* Hf2Ni2Sn [P4/mbm]: DFT (PBEsol) (remark: not checked against measurements; the lattice has imaginary phonons at 295 K in one or more functionals) Fermi surface area summed over both spins 18.4 Å⁻², mean Fermi velocity 4.87 ×10⁵ m/s, density of states at the Fermi level 0.411 states/(eV atom)